DFT results

Task: estimate the r2SCAN meta-GGA result for SrAu4Sb (space group F-43m).
Answer: isotropically averaged Drude plasma energy 3.554 eV, direction-averaged ρλ 21.99 10⁻¹⁶ Ω m², VRH Poisson's ratio 0.405, longitudinal acoustic velocity (polycrystalline average) 3.095 km/s, v_t (polycrystal) 1.239 km/s and Θ_D (elastic) 149.9 K

Task: estimate the DFT (PBEsol) result for GaIn₂Te₂Se (space group No. 164) (-1.5% isotropic strain within the (112̄0) plane).
Answer: isotropically averaged Drude plasma energy 6.382 eV, direction-averaged ρλ 12.05 10⁻¹⁶ Ω m², strain energy 2.890 meV atom⁻¹ and mean biaxial stress (tension positive) -1.233 GPa

Task: estimate the r2SCAN meta-GGA result for Ag₃Ir (space group No. 221).
Answer: isotropically averaged Drude plasma energy 5.937 eV and direction-averaged ρλ 8.499 10⁻¹⁶ Ω m²

Task: estimate the r2SCAN meta-GGA result for Mg2Pd (space group I4/mcm).
Answer: isotropically averaged Drude plasma energy 4.610 eV, unscreened plasma energy in the basal plane 5.059 eV, Drude ħω_p (c-axis component) 3.546 eV, direction-averaged ρλ 19.15 10⁻¹⁶ Ω m², basal-plane resistivity scaling figure of merit (ρ_0λ) 16.09 10⁻¹⁶ Ω m² and ρ_0 × λ (∥ c) 30.92 10⁻¹⁶ Ω m²

Q: What does DFT (PBEsol) give for WMo₅ (space group No. 123)?
A: The isotropically averaged Drude plasma energy is 8.227 eV, the unscreened plasma energy in the basal plane is 8.318 eV, the Drude ħω_p (c-axis component) is 8.041 eV, the direction-averaged ρλ is 6.445 10⁻¹⁶ Ω m², the basal-plane resistivity scaling figure of merit (ρ_0λ) is 6.378 10⁻¹⁶ Ω m² and the ρ_0 × λ (∥ c) is 6.584 10⁻¹⁶ Ω m².

Q: What does DFT (PBEsol) give for Pt₂IrW₃ (space group No. 123) (at the lattice parameters of Nb₃IrPt₂)?
A: The isotropically averaged Drude plasma energy is 4.886 eV, the unscreened plasma energy in the basal plane is 5.433 eV, the Drude ħω_p (c-axis component) is 3.548 eV, the direction-averaged ρλ is 12.00 10⁻¹⁶ Ω m², the basal-plane resistivity scaling figure of merit (ρ_0λ) is 10.16 10⁻¹⁶ Ω m² and the ρ_0 × λ (∥ c) is 18.83 10⁻¹⁶ Ω m².

Q: What does r2SCAN meta-GGA give for Rh₂ScCa (space group No. 123)?
A: The isotropically averaged Drude plasma energy is 5.817 eV, the unscreened plasma energy in the basal plane is 5.959 eV, the Drude ħω_p (c-axis component) is 5.523 eV, the direction-averaged ρλ is 12.41 10⁻¹⁶ Ω m², the basal-plane resistivity scaling figure of merit (ρ_0λ) is 11.81 10⁻¹⁶ Ω m² and the ρ_0 × λ (∥ c) is 13.79 10⁻¹⁶ Ω m².

Task: estimate the r2SCAN meta-GGA result for NiLi (space group No. 166).
Answer: isotropically averaged Drude plasma energy 4.301 eV, unscreened plasma energy in the basal plane 5.207 eV, Drude ħω_p (c-axis component) 1.131 eV, direction-averaged ρλ 13.36 10⁻¹⁶ Ω m², basal-plane resistivity scaling figure of merit (ρ_0λ) 9.412 10⁻¹⁶ Ω m² and ρ_0 × λ (∥ c) 82.50 10⁻¹⁶ Ω m²

Task: estimate the r2SCAN meta-GGA result for CuY3N (space group Pm-3m).
Answer: isotropically averaged Drude plasma energy 2.885 eV, direction-averaged ρλ 12.91 10⁻¹⁶ Ω m², VRH Poisson's ratio 0.321, longitudinal acoustic velocity (polycrystalline average) 5.008 km/s, v_t (polycrystal) 2.574 km/s and Θ_D (elastic) 309.9 K

Q: What does r2SCAN meta-GGA give for Cu2Ag (space group Fd-3m)?
A: The isotropically averaged Drude plasma energy is 6.976 eV and the direction-averaged ρλ is 9.594 10⁻¹⁶ Ω m².

Task: estimate the DFT (PBEsol) result for ZrCuAl (space group P-6m2) (remark: doubtful: two programs disagree under PBEsol).
Answer: isotropically averaged Drude plasma energy 2.947 eV, unscreened plasma energy in the basal plane 3.052 eV, Drude ħω_p (c-axis component) 2.727 eV, direction-averaged ρλ 17.74 10⁻¹⁶ Ω m² and ρ_0 × λ (∥ c) 18.00 10⁻¹⁶ Ω m²

Q: What does r2SCAN meta-GGA give for ZnAuNi₂ (space group No. 65)?
A: The isotropically averaged Drude plasma energy is 4.848 eV and the direction-averaged ρλ is 11.08 10⁻¹⁶ Ω m².